| compound | case | theory | mean Cd–Cl bond distance [Å] | average Cd–OH₂ bond length [Å] | total number of HBs donated to the outer solvating waters | number of hydrogen bonds accepted from outer-sphere water molecules |
|---|---|---|---|---|---|---|
| [CdCl3(H2O)3]⁻ anion in water | octahedral, S = 0 | B3LYP-D4/C-PCM with 12 explicit outer waters | 2.641 | 2.405 | 6 | 9 |